compound	space group	method	elastic constant (C44) [GPa]	elastic constant (C55) [GPa]	elastic constant (C66) [GPa]
Zr₆CoNi	#38	r2SCAN	34.9	38.0	42.4